rhombohedral MgGe2VO6 (R-3, No. 148)
functional: r2SCAN+U
compression modulus: 195 GPa

tetragonal HgNa2Te2 (I-42d, No. 122)
functional: r2SCAN+rVV10
ΔHf: -0.74 eV per atom

orthorhombic silicon nitride (Imma, No. 74)
functional: r2SCAN meta-GGA
G: 251 GPa
Young's modulus E: 593 GPa
experiment: Si3N4 (P63/m): Young's modulus 310 GPa (ceramic, hot-pressed, Si3N4 > 95%); Si3N4 (phase not stated): shear modulus 122 GPa (ceramic, hot-pressed, ultrasonic pulse)

orthorhombic Bi3Ti3Cs (Immm, No. 71)
functional: r2SCAN meta-GGA
theoretical density: 5.87 g/cm3
energy relative to the most stable decomposition products: 159 meV per atom
cohesive energy (E_coh): 3.28 eV per atom
electronic density of states at the Fermi level N(EF): 0.47 per eV per atom